Computed values

With DFT-r2SCAN, we obtain for a N_O-Al_La pair in hexagonal lanthana [#164] (charge +2, at a 4-fold site of O, C1 symmetry, local vibrational mode: the 4th highest of 5) a kinetic energy distribution (KED) fraction for the Al atom in the defect of 0.30, a kinetic energy distribution (KED) fraction for the more strongly contributing of 2 O atoms located 1.78 Å from the defect Al of 0.24, a fraction of the mode's kinetic energy on an O atom 1.78 Å from the defect's Al (smaller fraction of 2 such atoms) of 0.22, a mode kinetic energy fraction on O at 1.79 Å from the defect's Al of 0.15 and an angle between the c axis and the displacement of the defect Al atom of 60 degrees.